Sc<sub>4</sub>HfRu in P4/mmm, (110) surface, slab thickness = 9.0 Å
functional: r²SCAN
work function Φ: 3.43 eV

Zr<sub>3</sub>PtPd<sub>2</sub>Al<sub>3</sub> in P-62m, (10-10) surface, slab thickness = 6.0 Å
functional: PBEsol
work function Φ: 3.60 eV

Sc<sub>3</sub>RhGaAl<sub>2</sub>Sn<sub>2</sub>, (010) thin film, ~12 Å thick ({10-10} of the parent hexagonal lattice)
functional: HSE06
work function Φ: 3.77 eV

Co<sub>5</sub>NiGa<sub>6</sub>, (010) thin film, ~12 Å thick ({110} of the parent cubic lattice)
functional: PBEsol
work function Φ: 4.88 eV

V<sub>2</sub>CoNi<sub>2</sub>Si<sub>4</sub> in I4mm, (100) surface, slab thickness = 3.8 Å
functional: HSE06
work function Φ: 4.49 eV

NiAu2Zn3 in P4/mmm, (110) surface, 8.5 Å film
functional: PBEsol
work function Φ: 4.92 eV

HfCuGe<sub>2</sub> in P4/nmm, (101) surface, slab thickness = 10.4 Å
functional: MS-B86bl
work function Φ: 4.72 eV

Sr<sub>3</sub>InO in P6<sub>3</sub>/mmc, (10-10) surface, slab thickness = 12.6 Å
functional: mBEEF
work function Φ: 3.31 eV

Ni2CuIn2 in P-3m1, (10-10) surface, 7.1 Å film
functional: N12
work function Φ: 3.99 eV

W<sub>2</sub>MoCrN<sub>4</sub> in P-6m2, (11-20) surface, slab thickness = 7.0 Å
functional: HSEsol
work function Φ: 4.49 eV

LaY<sub>2</sub>Cu in P4/mmm, (110) surface, slab thickness = 4.9 Å
functional: r²SCAN
work function Φ: 2.97 eV

HfTiAuN in Cmcm, (001) surface, 6.4 Å film
functional: TM
work function Φ: 3.95 eV

Pd<sub>8</sub>ZnIn<sub>2</sub>, (110) thin film, about 12 Å thick, orientation given in the ordered crystal's axes, with thallium in place of the outermost indium
functional: PBEsol
work function Φ: 4.53 eV

MoPt5Cu4 in P4/mmm, (101) surface, 8.2 Å film
functional: PBEsol
work function Φ: 5.08 eV

PtPd<sub>5</sub>Cu<sub>6</sub> in Cmmm, (010) surface, slab thickness = 18.9 Å
functional: r²SCAN
work function Φ: 5.07 eV

Ni<sub>2</sub>AuGa, (100) thin film, about 9 Å thick, orientation given in the ordered crystal's axes, with palladium in place of the outermost nickel
functional: PBEsol
work function Φ: 4.48 eV

SmCd<sub>2</sub>, (10-10) thin film, thickness of about 9 Å, with substitution of the outermost Cd by Li
functional: PBEsol
work function Φ: 3.27 eV

ZrPdIn<sub>2</sub> in Cmcm, (001) surface, slab thickness = 3.5 Å
functional: r²SCAN
work function Φ: 4.12 eV

Cu5Zn2Al, (100) film, about 7 Å thick ({110} on the underlying tetragonal axes), with Sn for the outermost Al
functional: HSE06
work function Φ: 4.39 eV

ScRuPtSn in I-4m2, (100) surface, slab thickness = 8.6 Å
functional: optB88-vdW
work function Φ: 4.22 eV

Au<sub>3</sub>In<sub>2</sub>Sn, (010) thin film, slab thickness of about 8 Å, surface indexed in the ordered cell
functional: HSE06
work function Φ: 3.93 eV

Mg3RhPt2 in P-3m1, (10-10) surface, 11.4 Å film
functional: optB88-vdW
work function Φ: 4.31 eV

PtPdAgB in R3m, (11-20) surface, slab thickness = 6.1 Å
functional: PBEsol
work function Φ: 4.93 eV

Sr<sub>2</sub>AgGa in Amm2, (010) surface, slab thickness = 9.1 Å
functional: BLYP
work function Φ: 1.49 eV

VGa<sub>3</sub> in I4/mmm, (100) surface, slab thickness = 7.4 Å
functional: r²SCAN
work function Φ: 4.58 eV

BaAuGa<sub>2</sub>, (001) thin film, about 14 Å thick, orientation given in the ordered crystal's axes, with aluminum in place of the outermost gallium
functional: HSE06
work function Φ: 3.57 eV

Co<sub>3</sub>Cu<sub>2</sub>Al<sub>8</sub> in Cmmm, (110) surface, slab thickness = 19.6 Å
functional: r²SCAN
work function Φ: 4.27 eV

WGe<sub>2</sub> in I4/mmm, (101) surface, slab thickness = 12.3 Å
functional: TASK
work function Φ: 4.80 eV

Sc<sub>6</sub>PtTe<sub>2</sub> in P-62m, (10-10) surface, slab thickness = 13.4 Å
functional: PBEsol
work function Φ: 3.36 eV

VPd2Au in R3m, (11-20) surface, 8.3 Å film
functional: PBEsol
work function Φ: 4.65 eV

SrAgGe<sub>3</sub> in I4mm, (100) surface, slab thickness = 6.8 Å
functional: PBEsol
work function Φ: 3.90 eV

Zr<sub>5</sub>C<sub>2</sub>N<sub>3</sub> in I4/mmm, (110) surface, slab thickness = 9.2 Å
functional: HSE06
work function Φ: 2.50 eV